DFT results

At the r²SCAN+D3(BJ) level, ordered BaTe0.25S0.75 [Pm-3m] shows a formation energy per atom of -2.33 eV per atom.
According to GGA-PBE, B2 RuTi (+2% biaxial strain in the (110) plane) has a density of states within about 0.2 eV of the Fermi energy of 0.261 states/eV per atom, a mean Fermi speed of 6.830 10⁵ m/s, a ΔE vs. the undeformed cell of 12.70 meV/atom and a direction-averaged in-plane stress σip (positive for tension) of 6.727 GPa.
According to r²SCAN, KNa3H4 [Pm-3m] has an alloy formation enthalpy from the Fm-3m parent compounds NaH and KH of 51.33 meV/atom.
At the PBEsol+D3(BJ) level, CsSnAs [P63mc] shows a bulk modulus K of 31 GPa.
At the GGA-PBEsol level, C2TaV [P-6m2] shows an elastic constant C13 of 157.0 GPa, an elastic constant C33 of 729.3 GPa, an elastic constant C44 of 70.96 GPa, a directionally averaged bare plasma frequency of 4.922 eV, an in-plane Drude plasma frequency of 5.434 eV and a c-axis Drude plasma frequency of 3.690 eV.
At the GGA-PBEsol level, ordered K0.25Na0.75Cl [Pm-3m] shows a ρ of 2.115 g/cc, a mean nearest-neighbour (NN) spacing of 2.905 Å, a lattice constant a of 5.810 Å, a mean separation ⟨d⟩ between sodium and its 6 closest neighbors of 2.905 Å and a mean separation ⟨d⟩ between potassium and its 6 closest neighbors of 2.905 Å.
At the r²SCAN level, AlAs2Ga2N [I-4m2] (+2% biaxial strain in the (001) plane) shows a ΔE vs. the undeformed cell of 6.755 meV/atom and a direction-averaged in-plane stress σip (positive for tension) of 2.898 GPa.
At the GGA-PBEsol level, CuRhTi2 [P4/mmm] (on the lattice of RhCuAl2) shows a ρ0λ along c of 8.014 10⁻¹⁶ Ω m².